At the DFT-r2SCAN level, a Ni3Ge contact to α-Ga2O3(0001) shows an interface energy of 1.43 J/m². According to DFT-r2SCAN, a Ti2In5 contact to 4H-SiC(0001) has an interface energy of 1.51 J/m².